crystal & case & theory & remark & result \\
\hline
the reaction WCl5* → WCl4* + Cl* on Si-terminated tetragonal WSi2(112) precovered with 3.2 N(CH3)2 per nm² & 1.24 nm² cell & harmonic transition-state theory on RPBE//rev-vdW-DF2 & only an estimate, as no saddle converged; may be too fast, as any rise to the separated fragments isn't counted & log10 γ (reaction probability per gas-phase collision with the surface, no blocking by the layer, 300 °C) -15.3 \\
H loss from SiH₃CH₃* to give SiH₂CH₃* and H* on the Si-terminated (110) facet of Mo₃Si already carrying 17.0 O adatoms per nm² & 1.35 nm² cell & harmonic transition-state theory on rev-vdW-DF2 & this method missed its lab check on clean surfaces' barriers; the layer has a lower arrangement that the search missed; the surface itself rearranges; counts from the reactant's rearranged layer; the top may be too high, as its layer is in a higher form than the reactant's; the search may have missed a lower arrangement of the layer; may include a further rebuilding of the surface & log10 γ (reaction probability per gas-phase collision with the surface, no blocking by the layer, 300 °C) -6.9 \\
loss of one H atom from adsorbed (CH₃)₂NNH₂ to the Rh(111) surface, leaving CH₃N(CH₂)NH₂* and H*, at a CO precoverage of 9.9 per nm² & 1.01 nm² cell & harmonic transition-state theory on r2SCAN+rVV10//rev-vdW-DF2 & the same calculation in rev-vdW-DF2 missed its lab check on clean surfaces' barriers; the layer rearranges into a higher form than its reference, and a lower one may exist; any barrier to entering the layer is left out; the slab's lower magnetic state isn't used; may be too fast, as any rise to the separated fragments isn't counted & log10 γ (reaction probability per gas-phase collision with the surface, no blocking by the layer, 300 °C) 0.0 \\
the reaction Ru(PhEt)(chd)* → Ru(chd)* + PhEt* on Ru(10-15) precovered with 5.9 O per nm² & 1.69 nm² cell, PhEt: ethylbenzene, chd: 1,3-cyclohexadiene & harmonic transition-state theory on optB88-vdW//rev-vdW-DF2 & the same calculation in rev-vdW-DF2 missed its lab check on clean surfaces' barriers; the layer rearranges into a higher form than its reference, and a lower one may exist; the search may have missed a lower arrangement of the layer; may be too fast, as any rise to the separated fragments isn't counted & log10 γ (reaction probability per gas-phase collision with the surface, no blocking by the layer, 300 °C) 0.0 \\
reaction Ru(acac)3* → Ru(CH3C(O)CC(CH3)O)(acac)2* + H* on Al-terminated RuAl(100) precovered with 2.5 CH3 per nm² & 1.61 nm² cell, acac: acetylacetonate & harmonic transition-state theory on r2SCAN+rVV10//rev-vdW-DF2 & the same calculation in rev-vdW-DF2 missed its lab check on clean surfaces' barriers; any barrier to entering the layer is left out; may be too fast, as any rise to the separated fragments isn't counted & log10 γ (reaction probability per gas-phase collision with the surface, no blocking by the layer, 300 °C) 0.0 \\
the reaction CoCp(CO)2* → CoCp(CO)* + CO* on Si-terminated CoSi2(111) precovered with 2.7 N(CH3)2 per nm² & 1.49 nm² cell & harmonic transition-state theory on RPBE//rev-vdW-DF2 & may be too fast, as any rise to the separated fragments isn't counted & log10 γ (reaction probability per gas-phase collision with the surface, no blocking by the layer, 300 °C) -14.7 \\
the reaction SiH(CH3)3* → Si(CH3)3* + H* on Mo(110) precovered with 5.3 I per nm² & 1.12 nm² cell & harmonic transition-state theory on optB88-vdW//rev-vdW-DF2 & the same calculation in rev-vdW-DF2 missed its lab check on clean surfaces' barriers; any barrier to entering the layer is left out; may be too fast, as any rise to the separated fragments isn't counted & log10 γ (reaction probability per gas-phase collision with the surface, no blocking by the layer, 300 °C) -7.9 \\
reaction SiH₃N(CH₃)₂* → N(CH₃)₂* + SiH₃* on Si-terminated tetragonal MoSi₂(112) precovered with 19.4 Mo per nm² & 1.24 nm² cell & harmonic transition-state theory on RPBE//rev-vdW-DF2 & the barrier may be too high, as the path starts above the reactants' lowest state; the surface itself rearranges; the layer rearranges into a higher form than its reference, and a lower one may exist; may be too fast, as any rise to the separated fragments isn't counted & log₁₀ of the surface reaction probability per collision from the gas phase at 300 °C 0.0 \\